First-principles data

A C atom (in CF2; bonded to 2 F, and to 2 Ta of the surface) of reacted CF3 (split into CF2 (on Ta) and F (on Ta)) on bare cubic TaN(100), distorted (coverage 0.65 per nm²) was studied in PBEsol ΔSCF on r²SCAN+rVV10 geometries (remark: not checked against measurements; the thin slab distorts; the surface is metastable, as it has a lower form; the slab is probably too thin, so it may be 0.4 eV off; other products may be lower), where its core-level C 1s binding-energy shift (relative to C bonded to 4 H in gaseous CH4, after adding the adsorbate-free surface's work function) equals -1.27 eV.

The reaction F* + BF2* → BF3 (ligand's removal by a reducing agent's fragment; following BF3 → BF2* + F*; the grafted B is bonded to one Pt of the surface) on Pt(111) clean surface (lateral cell area of 1.07 nm²) was studied in transition-state theory on rev-vdW-DF2//r²SCAN+rVV10 (remark: not checked against measurements; its electronic state is in doubt; the saddle may be that of another motion), where its log10 of the rate constant of crossing the barrier in s⁻¹ (100 °C) equals 9.9, its log10 of the rate constant of crossing the barrier in s⁻¹ (200 °C) equals 10.5, its log10 of the rate constant of crossing the barrier in s⁻¹ (300 °C) equals 10.8 and its log10 of the rate constant of crossing the barrier in s⁻¹ (400 °C) equals 11.0.

An O atom (bonded to 3 In; 3.66 Å from the defect) at interstitial H (charge -1; as H on metal; nearest metals In at 1.8 Å, Ga at 2.3 Å, In at 2.9 Å, In at 2.9 Å and In at 3.7 Å) in non-crystalline In–Ga–Zn oxide with [In]:[Ga]:[Zn] = 10:1:1 was studied in HSE06 on r²SCAN geometries (remark: such values missed their lab check; a learned potential made the glass; usually not the lowest form at this charge), where its quadrupole coupling C_Q of ¹⁷O equals 5.19 MHz.

An O atom (bonded to 1 In and 3 Zn; 3.03 Å from the defect) at an O vacancy (charge 0; the missing O was bonded to 2 In and 2 Zn; nearest metals In at 1.2 Å, Zn at 2.0 Å, In at 2.5 Å, Zn at 2.7 Å and Zn at 3.6 Å) in amorphous In-Zn-O with In:Zn = 1:5 was studied in LAK on r²SCAN geometries (remark: such values missed their lab check; a learned potential made the glass), where its quadrupole coupling C_Q of ¹⁷O equals 1.98 MHz.

Within r²SCAN-D4/SMD//B3LYP-D4, HF-promoted Si–N hydrolysis of the silicon nitride model cluster Si(OH)3-NHSiH3 in water (3 extra explicit H2O, [etchant] = 1 M, associative pathway) (remark: this method missed its lab check; another of the molecules may react from a side branch more easily; ωB97M-V's Si-N barriers are far below those from measured etch rates) is found to have a Gibbs energy barrier at 25 °C (largest rise from the reactants or any minimum reached first) of 43.7 kJ/mol and a log10 of the Eyring rate per bond in s⁻¹ (25 °C, 1 mol/L of etchant) of 5.1.

The etch step (*N)SiF3 + CF4(g) → *N(CF3) + SiF4(g) (CF4 breaking the last Si-N back bond; once the site has reacted with 2 HF) on a-Si3N4 (4.3 F nm⁻², 4.3 NH nm⁻²) (initial coordination shell of the reacting Si: 3 F at 1.57, 1.58 and 1.58 Å plus 1 N at 1.67 Å, scissile bond 1.67 Å, supercell area 1.16 nm²) was studied in rev-vdW-DF2//r²SCAN+rVV10 (remark: r2SCAN+rVV10 missed its lab check on barriers; a structure isn't fully relaxed; its edge-sharing tetrahedra may be unusually reactive; one patch of a glass that a learned potential made; one site of one small amorphous model; the surface is metastable, as it has a lower form), where its activation barrier (from the adsorbed state) equals 3.37 eV, its transition-state energy (relative to the separated reactants) equals 3.06 eV, its reverse barrier (from the adsorbed products) equals 3.93 eV and its overall barrier (largest rise from any state to a later one, desorption included) equals 3.37 eV.

Within rev-vdW-DF2, the reaction CH3C* → CH2C* + H* on Al/Ru-terminated RuAl(110) is found to have a C-H distance in the transition state (breaking bond) of 1.64 Å, a magnitude of the transition state's imaginary frequency (rigid slab) of 829 cm-1, a net Bader charge on the adsorbate in the transition state of -0.67 e and a zero-point correction to the forward barrier of -0.14 eV.

Within r²SCAN+rVV10, the band of the O-H stretch of OH bonded to Ga and Si (one mode per cell) at the reacting site after the step Ga-O-H* + HfCl4 → Ga-O-HfCl3* + HCl (earlier: GaMe3 binds at O-H and loses Me as CH4, then H2O replaces the grafted group's Me with OH, releasing CH4 (twice)) on (101) surface of α-cristobalite SiO2 with 4.9 Q³ silanols/nm² (A_cell = 1.6 nm²) (remark: not checked against measurements; the product may have lower forms) is found to have an infrared intensity (per cell, field normal to the surface) of 21 km/mol.

An O atom (neighbours Ga at 1.80 Å (which has 4 O), Ga at 1.89 Å (5 O), Ga at 1.97 Å (5 O)) in non-crystalline In–Ga–Zn oxide with [In]:[Ga]:[Zn] = 1:2:1 (pristine, quenched model 8, 1 eV broadening, energies calibrated against the measured ZnO peak) was studied in LAK with a full core hole on r²SCAN geometries (remark: such values missed their lab check; a learned potential made the glass), where its onset of the O K-edge absorption (where the cross-section reaches 0.25 Mb) equals 532.46 eV, its centroid of the O K-edge absorption (over 528 to 548 eV) equals 539.08 eV, its peak energy of the O K-edge absorption (1st of 3 peaks) equals 535.0 eV, its peak energy of the O K-edge absorption (2nd of 3 peaks) equals 541.3 eV and its peak energy of the O K-edge absorption (3rd of 3 peaks) equals 544.2 eV.

the first transition state in the aqueous cleavage of the Si-N bond of SiF3-NHSi(CH3)3 (a cluster model of SiCN) by OH⁻ (3 further explicit waters, etchant at 1 mol/L, associative path; at this point: Si-O forms and H transfer) was studied in B3LYP-D4/C-PCM, where its Si-N distance (bond to the leaving group) equals 1.659 Å, its magnitude of the imaginary frequency equals 66 cm-1, its Si-O distance (forming bond) equals 2.675 Å and its angle between the forming bond and the bond to the leaving group equals 81 degrees.

SiH(CH3)3 on acac-precovered Ir(111) (3.1 acac/nm²) (1.61 nm² cell, acac: acetylacetonate) was studied in RPBE//rev-vdW-DF2 (remark: the same calculation in rev-vdW-DF2 missed its lab check on clean surfaces; the layer has a lower arrangement that the search missed; the search may have missed a lower arrangement of the layer), where its adsorption energy (negative if bound) equals 0.31 eV.

TS3 (aq.) of Si-O bond hydrolysis in cluster Si(OH)2F-OSiH3 modelling SiO2 by neutral water (4 further explicit waters, in pure water, associative path; at this point: H transfer) was studied in ωB97M-V/SMD//B3LYP-D4, where its Si-O Wiberg bond order (bond to the leaving group) equals 0.41, its intrinsic atomic orbital charge on the central Si equals 1.92 e and its intrinsic atomic orbital charge on the leaving O equals -0.90 e.

Within rev-vdW-DF2, a bilayer of ZrSSe (Se-Zr-S from the bottom) on SnS2 midway between AbC AbC and AbC BcA stacking (sites lettered from the bottom, anions in capitals, strained to a common lattice) (remark: not checked against measurements) is found to have an electrostatic potential step (vacuum above minus below) of 62.3 mV.

Within HSE06 on r²SCAN geometries, an O atom (bonded to 1 In and 2 Ga; 3.38 Å from the defect) at interstitial H (charge -1; as a hydroxyl; nearest metals Ga at 2.4 Å, Ga at 2.4 Å, Ga at 2.5 Å, In at 2.6 Å and Ga at 2.8 Å) in non-crystalline In–Ga–Zn oxide with [In]:[Ga]:[Zn] = 1:4:1 (remark: such values missed their lab check; a learned potential made the glass; metals trap two of the electrons, and in HSE06 such forms are almost never as stable as charge +1; includes a lasting rearrangement of the glass) is found to have a quadrupole coupling C_Q of ¹⁷O of 5.73 MHz.

Within rev-vdW-DF2 on r²SCAN+rVV10 geometries, the reaction Si-O + HCl → Si-Cl + H-O of one molecule with one Si-O bond in Al2SiO5 glass (minimum over the sampled bonds of this type) (remark: the same calculation in r2SCAN+rVV10 missed its lab check on reaction energies; a learned potential made the glass; the search is unsure in glasses with a metal) is found to have a reaction energy (from the free gas and the empty glass, negative if favourable) of 0.20 eV.

Within TASK on r²SCAN geometries, Zn2SnO4 (P4122) with a 3.12% Ti fraction on the Zn sublattice (7.7×10²⁰ cm⁻³) (ordered array of neutral impurities, 6 nearest-neighbor O, pure host's r2SCAN lattice, spin-orbit coupling neglected) (remark: the same calculation in HSE06 missed its lab check) is found to have a Fermi level above the valence band edge of 3.765 eV, a rise of the absorption edge of 0.864 eV, an optical effective mass of the electrons of 0.427 m_e and a unscreened plasma energy of 1.58 eV.